Calculated properties

interstitial oxygen in amorphous indium zinc oxide (In:Zn = 1:1), at a site where it rests at charge 0 as a peroxide ion, with O bonded to Zn at 2.04 Å, In at 2.19 Å, In at 2.21 Å, and O bonded to Zn at 2.16 Å, In at 2.23 Å
functional: DFT-r2SCAN
remark: a learned potential made the glass; not checked against measurements, and a related check on crystals missed; a single hole may be bound too weakly; one site in one model; in a larger cell the conduction band may take its electrons
effective correlation energy U: 0.22 eV